Simulation summary

[r2SCAN ΔSCF on r2SCAN+rVV10 geometries] bare (0001)-oriented ruthenium surface, C atom (bonded to H and 2 C) of intact adsorbed pyridine, coverage 0.99 × 10¹⁴ cm⁻² (remark: not checked against measurements): core-level C 1s binding-energy shift (relative to C bonded to H and 2 C in gaseous pyridine, 1.39 and 1.39 Å from its heavy neighbours, after adding the adsorbate-free surface's work function) = -1.43 eV, initial-state part of the C 1s shift (relative to C bonded to H and 2 C in gaseous pyridine, 1.39 and 1.39 Å from its heavy neighbours, after adding the adsorbate-free surface's work function) = 1.88 eV, final-state (screening) part of the C 1s shift (relative to C bonded to H and 2 C in gaseous pyridine, 1.39 and 1.39 Å from its heavy neighbours, after adding the adsorbate-free surface's work function) = -3.31 eV
[PBEsol ΔSCF on r2SCAN+rVV10 geometries] α-cristobalite SiO2(101) surface with 4.9 single silanol groups per nm², C atom (in C4H11O2Si; bonded to 2 H, C and Si) of the adsorbed product of the step O-Si(nPr)(OMe)2* + H2O → O-Si(nPr)(OH)(OMe)* + MeOH (earlier: Si(nPr)(OMe)3 binds at O-H and loses OMe as MeOH), coverage 0.61 × 10¹⁴ cm⁻² (remark: not checked against measurements; the product may have lower forms): core-level C 1s binding-energy shift (relative to C bonded to 2 H, C and Si in gaseous Si(nPr)(OMe)3) = 0.18 eV
[r2SCAN ΔSCF on r2SCAN+rVV10 geometries] Mo(110), with half a layer of O in threefold hollows (2×1), C atom (bonded to H and 2 C; C-C 1.39 to 1.46 Å) of intact adsorbed MgCp2, coverage 0.89 per nm² (remark: not checked against measurements; partly dissociated, with a bond stretched by over 18%): core-level C 1s binding-energy shift (relative to C bonded to H, 2 C and Mg in gaseous MgCp2, after adding the adsorbate-free surface's work function) = -0.93 eV, initial-state part of the C 1s shift (relative to C bonded to H, 2 C and Mg in gaseous MgCp2, after adding the adsorbate-free surface's work function) = 1.69 eV, final-state (screening) part of the C 1s shift (relative to C bonded to H, 2 C and Mg in gaseous MgCp2, after adding the adsorbate-free surface's work function) = -2.62 eV
[r2SCAN ΔSCF on r2SCAN+rVV10 geometries] hydroxylated α-Al2O3(0001), with 15.3 bridging OH per nm², C atom (bonded to 3 H and Al; one of 2 alike) of intact adsorbed AlMe2Cl, coverage 0.73 per nm² (remark: not checked against measurements): ΔBE(C 1s) vs. C bonded to 3 H and Al in AlMe2Cl(g) = -2.53 eV, initial-state part of the C 1s shift (relative to C bonded to 3 H and Al in gaseous AlMe2Cl) = -1.63 eV, final-state (screening) part of the C 1s shift (relative to C bonded to 3 H and Al in gaseous AlMe2Cl) = -0.90 eV